DFT results

According to DFT-LDA, tetragonal Al8Ni2Co4RhPt (space group I4/mmm) (remark: doubtful: it includes the strain energy of another functional's geometry) has an energy of mixing from RhCo2NiAl4 and PtCo2NiAl4 in the P4/mmm structure of 0.880 meV/atom.